amorphous Ga-Zn-O with Ga:Zn = 5:1, Ga atom (neighbours O at 1.83, 1.85 and 1.86 Å; H at 1.56 Å; nearest metal Ga at 2.87 Å; 1.56 Å from the defect) at an O vacancy holding one H (charge +1; as H on metal; the missing O was bonded to 2 Ga and 1 Zn; nearest metals Ga at 1.6 Å, Zn at 2.3 Å, Ga at 2.8 Å, Ga at 2.8 Å and Ga at 3.2 Å) | DFT-r2SCAN (remark: not checked against measurements; a learned potential made the glass; without the cell's charged background, about 0.2 eV higher per unit of positive charge; with the core hole its sign may differ) | initial-state contribution to the Ga 1s binding energy shift from the average over Ga atoms in the defect-free film -0.09 eV | ΔEB(Ga 1s, initial state) with respect to the same site in the defect-free cell 0.28 eV
amorphous In-Ga-O with In:Ga = 1:2, Ga atom (bonded to 4 O; to 5 O without the defect; 2.61 Å from the defect) at interstitial H (charge -1; as a hydroxyl; nearest metals Ga at 2.4 Å, Ga at 2.5 Å, Ga at 2.6 Å, Ga at 2.6 Å and In at 2.8 Å) | DFT-r2SCAN (remark: not checked against measurements; a learned potential made the glass; metals trap two of the electrons, and in HSE06 such forms are almost never as stable as charge +1; includes a lasting rearrangement of the glass; without the cell's charged background, about 0.2 eV higher per unit of positive charge; with the core hole its sign may differ) | initial-state contribution to the Ga 1s binding energy shift from the average over Ga atoms in the defect-free film 0.14 eV | ΔEB(Ga 1s, initial state) with respect to the same site in the defect-free cell 0.04 eV
a-InGaZnO (In:Ga:Zn = 1:4:1), Ga atom (bonded to 5 O; 2.58 Å from the defect) at an O vacancy holding two H (charge +2; as one H on metal and a hydroxyl; the missing O was bonded to 1 In, 1 Ga and 1 Zn; nearest metals Ga at 2.1 Å, Zn at 2.2 Å, In at 2.7 Å, Ga at 2.8 Å and Zn at 3.1 Å) | DFT-r2SCAN (remark: not checked against measurements; a learned potential made the glass; without the cell's charged background, about 0.2 eV higher per unit of positive charge; with the core hole its sign may differ) | initial-state contribution to the Ga 1s binding energy shift from the average over Ga atoms in the defect-free film 0.52 eV | ΔEB(Ga 1s, initial state) with respect to the same site in the defect-free cell 0.51 eV
amorphous In-Ga-O with In:Ga = 1:1, Ga atom (bonded to 4 O; 3.93 Å from the defect) at an O vacancy (charge 0; the missing O was bonded to 3 In and 1 Ga; nearest metals Ga at 1.6 Å, In at 2.1 Å, In at 2.6 Å, In at 2.6 Å and Ga at 3.6 Å) | DFT-r2SCAN (remark: not checked against measurements; a learned potential made the glass; with the core hole its sign may differ) | initial-state contribution to the Ga 1s binding energy shift from the average over Ga atoms in the defect-free film 0.10 eV | ΔEB(Ga 1s, initial state) with respect to the same site in the defect-free cell 0.10 eV
amorphous Ga-Zn oxide (Ga:Zn = 2:1), Ga atom (bonded to 4 O; 3.17 Å from the defect) at an O vacancy with two H 3.4 and 5.8 Å away (charge +2; as one H on metal and a hydroxyl; the missing O was bonded to 2 Ga and 1 Zn; the metals nearest to the vacant site are Ga at 1.7 Å, Ga at 2.0 Å, Zn at 2.2 Å, Ga at 3.3 Å and Zn at 3.4 Å) | DFT-r2SCAN (remark: not checked against measurements; a learned potential made the glass; includes a lasting rearrangement of the glass; without the cell's charged background, about 0.2 eV higher per unit of positive charge; with the core hole its sign may differ) | initial-state contribution to the Ga 1s binding energy shift from the average over Ga atoms in the defect-free film 0.03 eV | ΔEB(Ga 1s, initial state) with respect to the same site in the defect-free cell 0.06 eV
Ga2O3 in the amorphous phase, Ga atom (bonded to 4 O; 2.84 Å from the defect) at interstitial H (charge -1; as a hydroxyl; nearest metals Ga at 2.4 Å, Ga at 2.6 Å, Ga at 2.8 Å, Ga at 2.8 Å and Ga at 2.9 Å) | DFT-r2SCAN (remark: not checked against measurements; a learned potential made the glass; metals trap two of the electrons; without the cell's charged background, about 0.2 eV higher per unit of positive charge; with the core hole its sign may differ) | initial-state contribution to the Ga 1s binding energy shift from the average over Ga atoms in the defect-free film 0.50 eV | ΔEB(Ga 1s, initial state) with respect to the same site in the defect-free cell 0.27 eV
amorphous In-Ga-O with In:Ga = 1:5, Ga atom (bonded to 4 O and 1 H; to 4 O without the defect; 1.76 Å from the defect) at interstitial H (charge -1; as H on metal; nearest metals Ga at 1.7 Å, Ga at 1.8 Å, Ga at 2.7 Å, Ga at 3.2 Å and Ga at 3.2 Å) | DFT-r2SCAN (remark: not checked against measurements; a learned potential made the glass; usually not the lowest form at this charge; without the cell's charged background, about 0.2 eV higher per unit of positive charge; with the core hole its sign may differ) | initial-state contribution to the Ga 1s binding energy shift from the average over Ga atoms in the defect-free film 0.03 eV | ΔEB(Ga 1s, initial state) with respect to the same site in the defect-free cell -0.40 eV
a-InGaZnO (In:Ga:Zn = 1:1:2), Ga atom (bonded to 4 O and 1 H; to 4 O without the defect; 1.72 Å from the defect) at an O vacancy holding one H (charge -1; as H on metal; the missing O was bonded to 1 In, 1 Ga and 2 Zn; nearest metals In at 1.7 Å, Zn at 2.1 Å, Zn at 2.2 Å, Ga at 2.6 Å and Ga at 3.5 Å) | DFT-r2SCAN (remark: not checked against measurements; a learned potential made the glass; metals trap two of the electrons, and in HSE06 such forms are almost never as stable as charge +1; without the cell's charged background, about 0.2 eV higher per unit of positive charge; with the core hole its sign may differ) | initial-state contribution to the Ga 1s binding energy shift from the average over Ga atoms in the defect-free film 0.33 eV | ΔEB(Ga 1s, initial state) with respect to the same site in the defect-free cell -0.05 eV
a-InGaZnO (In:Ga:Zn = 3:2:1), Ga atom (bonded to 4 O and 1 H; to 4 O without the defect; 1.78 Å from the defect) at an O vacancy holding two H (charge +2; as one H on metal and a hydroxyl; the missing O was bonded to 1 In, 1 Ga and 1 Zn; nearest metals Zn at 1.9 Å, Ga at 1.9 Å, In at 2.3 Å, Ga at 3.3 Å and In at 3.7 Å) | DFT-r2SCAN (remark: not checked against measurements; a learned potential made the glass; without the cell's charged background, about 0.2 eV higher per unit of positive charge; with the core hole its sign may differ) | initial-state contribution to the Ga 1s binding energy shift from the average over Ga atoms in the defect-free film 0.67 eV | ΔEB(Ga 1s, initial state) with respect to the same site in the defect-free cell 0.82 eV
a-InGaZnO (In:Ga:Zn = 1:2:1), Ga atom (bonded to 5 O; to 4 O without the defect; 3.07 Å from the defect) at an O vacancy holding one H (charge +1; as H on metal; the missing O was bonded to 1 In and 2 Ga; nearest metals Ga at 1.8 Å, In at 2.3 Å, Zn at 2.8 Å, Zn at 2.8 Å and Zn at 3.1 Å) | DFT-r2SCAN (remark: not checked against measurements; a learned potential made the glass; without the cell's charged background, about 0.2 eV higher per unit of positive charge; with the core hole its sign may differ) | initial-state contribution to the Ga 1s binding energy shift from the average over Ga atoms in the defect-free film 0.14 eV | ΔEB(Ga 1s, initial state) with respect to the same site in the defect-free cell 0.45 eV
amorphous In-Ga oxide (In:Ga = 2:1), Ga atom (bonded to 6 O; 3.50 Å from the defect) at an O vacancy holding one H (charge +1; as H on metal; the missing O was bonded to 2 In and 2 Ga; nearest metals Ga at 1.8 Å, Ga at 2.6 Å, In at 2.7 Å, Ga at 3.5 Å and Ga at 3.5 Å) | DFT-r2SCAN (remark: not checked against measurements; a learned potential made the glass; includes a lasting rearrangement of the glass; without the cell's charged background, about 0.2 eV higher per unit of positive charge; with the core hole its sign may differ) | initial-state contribution to the Ga 1s binding energy shift from the average over Ga atoms in the defect-free film -0.14 eV | ΔEB(Ga 1s, initial state) with respect to the same site in the defect-free cell 0.16 eV
amorphous Ga-Zn-O with Ga:Zn = 1:1, Ga atom (bonded to 4 O and 1 H; to 5 O without the defect; 2.02 Å from the defect) at an O vacancy holding one H (charge +1; as H on metal; the missing O was bonded to 1 Ga and 3 Zn; nearest metals Zn at 1.9 Å, Zn at 1.9 Å, Ga at 2.0 Å, Zn at 2.4 Å and Zn at 3.7 Å) | DFT-r2SCAN (remark: not checked against measurements; a learned potential made the glass; without the cell's charged background, about 0.2 eV higher per unit of positive charge; with the core hole its sign may differ) | initial-state contribution to the Ga 1s binding energy shift from the average over Ga atoms in the defect-free film 0.38 eV | ΔEB(Ga 1s, initial state) with respect to the same site in the defect-free cell 0.67 eV
a-InGaZnO4 (cooling rate 3 K/ps), Ga atom (bonded to 6 O; 3.77 Å from the defect) at interstitial H (charge -1; as H on metal; nearest metals In at 1.8 Å, Zn at 2.5 Å, Ga at 2.9 Å, In at 3.1 Å and Ga at 3.1 Å) | DFT-r2SCAN (remark: not checked against measurements; a learned potential made the glass; usually not the lowest form at this charge; includes a lasting rearrangement of the glass; without the cell's charged background, about 0.2 eV higher per unit of positive charge; with the core hole its sign may differ) | initial-state contribution to the Ga 1s binding energy shift from the average over Ga atoms in the defect-free film -0.18 eV | ΔEB(Ga 1s, initial state) with respect to the same site in the defect-free cell -0.23 eV
a-InGaZnO (In:Ga:Zn = 2:3:1), Ga atom (with a share of the trapped electrons; neighbours O at 1.86, 1.87 and 1.97 Å; nearest metal Ga at 2.39 Å; 2.34 Å from the defect) at interstitial H (charge -1; as a hydroxyl; nearest metals Ga at 2.3 Å, Zn at 2.5 Å, In at 2.6 Å, Ga at 3.1 Å and In at 3.1 Å) | DFT-r2SCAN (remark: not checked against measurements; a learned potential made the glass; metals trap two of the electrons, and in HSE06 such forms are almost never as stable as charge +1; includes a lasting rearrangement of the glass; without the cell's charged background, about 0.2 eV higher per unit of positive charge; with the core hole its sign may differ) | initial-state contribution to the Ga 1s binding energy shift from the average over Ga atoms in the defect-free film -0.06 eV | ΔEB(Ga 1s, initial state) with respect to the same site in the defect-free cell -0.29 eV